We ran vdW-DF-cx on silver tantalum niobium oxide (Ag2TaNbO6) (R-3, rhombohedral) (remark: doubtful: it includes the strain energy of another functional's geometry) and found that its E_form is -1.99 eV atom⁻¹.
We ran rSCAN on GaAlNAs (P3m1, trigonal) (-3% equibiaxial strain in (0001)) and found that its electronic DOS in a window of about ±0.2 eV centered on the Fermi energy is 0.131 states/eV per atom.
We ran WC on epsilon-TiH2 (I4/mmm) (remark: doubtful) and found that its Fermi-surface average of v_F is 2.404 10⁵ m/s.
We ran PBE on ordered Hf0.5Zr0.5O2 (Pc, monoclinic) (-1% [010] uniaxial strain) and found that its largest Zr–ligand distance in the first coordination shell is 2.292 Å.
We ran HSE06@PBE on lead bismuth tantalum oxide (Pb2BiTaO6) (Amm2, orthorhombic) (-1% equibiaxial strain in (001)) (remark: doubtful: the step to a band edge, which was taken from another method's bands, may not hold here) and found that its theoretical minimum direct band gap is 2.641 eV.
When tantalum molybdenum sulfide (TaMo3S8) (Imm2, orthorhombic) (-1% [001] uniaxial strain) is calculated with PBE+D3(BJ), the theoretical E_gap is 0.00 eV.
We ran r2SCAN on ordered Cd0.5Zn0.5Se (P3m1, trigonal) and found that its m_e* is 0.11 mₑ.
We ran LDA on CdI2-type magnesium diiodide (P-3m1, trigonal) (remark: without LO-TO splitting) and found that its maximum zone-center phonon frequency (no LO-TO splitting) is 270 1/cm.
We ran GFN1-xTB (tight binding) on ordered In0.2Ga0.8As (R3m, rhombohedral) (remark: without LO-TO splitting) and found that its maximum zone-center phonon frequency (no LO-TO splitting) is 256 1/cm.
When niobium aluminum arsenide (Nb6AlAs) (Pm-3, cubic) is calculated with PET-MAD-S 1.6 (machine-learned potential), the bulk elastic modulus is 136 GPa.
Measurements on CdGeAs2 (chalcopyrite, I-42d) at ambient pressure find a density of 5.6 g/cm³ (pycnometric). When CdGeAs2 (R3m) (at 12 GPa) is calculated with PBEsol, the unit-cell edge length a is 3.956 Å, the c-axis length is 19.55 Å, the calculated density is 6.297 g cm⁻³, the mean nearest-neighbour (NN) spacing is 2.367 Å and the average first-shell bond length around the As site is 2.428 Å.
When ordered ZrGe0.25Si1.75 (C2, monoclinic) is calculated with PBEsol, the Zr-site bond length averaged over the 10 nearest neighbours is 2.825 Å.